Calculations on Br$_{2}$Cl$_{2}$MgNa$_{2}$ (space group Cmmm) with PBEsol yield an elastic Debye temperature of 223.9 K.
With PBEsol, we obtain for Mn$_{2}$Fe$_{5}$In intermetallic (space group I4/mmm) (keeping the Mn$_{2}$Fe$_{5}$Al lattice) an elastic Debye temperature of 425.4 K.
Calculations on Hf$_{2}$NbGa intermetallic (space group Cmcm) (keeping the Hf$_{2}$NbAl lattice) with PBEsol yield an elastic Debye temperature of 259.2 K.
Calculations on Al$_{4}$AsNP$_{2}$ (space group Pm) with PET-OMAD-S (machine-learned potential) yield an elastic Debye temperature of 508.3 K.